DFT results

Task: estimate the r²SCAN result for PSe₂TiZr (P2/m, No. 10) (remark: doubtful: it includes the strain energy of another functional's geometry).
Answer: energy of mixing from Ti2PSe2 and Zr2PSe2 in the R-3m structure 26.45 meV/atom

Q: What does LDA give for ZrTi3P2Se4 (Pm) (remark: doubtful: it includes the strain energy of another functional's geometry)?
A: The energy of mixing from Ti2PSe2 and Zr2PSe2 in the R-3m structure is 17.59 meV/atom.